Calculated properties

orthorhombic HfTaMoNb2C5 [Imm2] | GGA-PBEsol (remark: doubtful: it includes the strain energy of another functional's geometry) | enthalpy of formation: -0.58 eV per atom
ε-titanium(II) oxide | GGA-PBE | enthalpy of formation: -2.58 eV per atom [measured: TiO (cubic, Fm-3m): formation enthalpy -519 kJ/mol (298 K)]
monoclinic Rb2Au2I5Cl [Cm] | PET-OMat-S+D3(BJ) (machine-learned potential) | enthalpy of formation: -0.98 eV per atom
monoclinic PtIr2PdGe2Si2 [Pm] | SCAN (remark: doubtful: it includes the strain energy of another functional's geometry) | enthalpy of formation: -0.65 eV per atom